Calculations on CoAl12 in Im-3 with r²SCAN yield a volume of 15.7 Å³/atom.

Calculations on the CsH6KSi(1 1 0) surface in F-43m (11.4 Å thick film) with HSE yield a computed smallest direct gap of 3.190 eV.

Calculations on a neutral Cl-on-S antisite in ZrSHCl in R3m (28-atom cell) with HSE06+D3(BJ) yield a computed widest gap near the Fermi level of 3.109 eV and a computed gap between filled and empty levels of 0.000 eV.

With DFT-LDA, we obtain for the HgS3TeZn3(11-20) surface in P3m1 (8.0 Å thick film) an ionization potential of 5.62 eV.

Calculations on Pb on the Ag site (PbAg) in Ag2Al7La3 in R-3m (1 out of 8) with r2SCAN+rVV10 yield a density of states within about 0.4 eV of the Fermi level of 0.359 states/eV per atom.

With AM05, we obtain for AgCuInSc in F-43m (remark: doubtful: it includes the strain energy of another functional's geometry) a formation energy of -0.31 eV/atom.

With PBEsol+U, we obtain for the BaF4Ni(0 1 0) surface in Cmc2_1 (21.6 Å thick film) a magnetic moment of 0.33 μB/atom.

Calculations on a neutral C interstitial (C_i) in Nb8Rh in I4/mmm (simulation box of 27 atoms) with GGA-PBEsol yield a density of states within about 0.4 eV of the Fermi level of 0.801 states/eV per atom.

With HSE, we obtain for a neutral Pt antisite on the Al site (PtAl) in AlPd2Pt in Fmmm (32-atom cell, μi = μi(pure element)) (remark: doubtful: it includes the strain energy of another functional's geometry) a formation energy of 3.75 eV.

Calculations on Al on the Ga site (AlGa) in Ga2Se4Zn in P-42m (1 out of 8) with HSE yield a computed widest gap near the Fermi level of 2.254 eV and a computed gap between filled and empty levels of 2.254 eV. In the lab, undoped Ga2Se4Zn (phase not stated) shows a band gap of 2.2 eV (298 K, approximate value).

With r²SCAN, we obtain for a neutral Co antisite on the Nb site (CoNb) in Co7Nb in Fm-3m (32-site supercell, μ_Nb at the Nb-rich limit) a formation energy of -0.88 eV.

Calculations on Se substituting for Te in SnTe in Pnma (25% Se) with HSE yield a computed widest gap near the Fermi level of 0.785 eV and a computed gap between filled and empty levels of 0.785 eV. Measurements on undoped SnTe (NaCl type, Fm-3m) find a band gap of 0.18 eV (at L).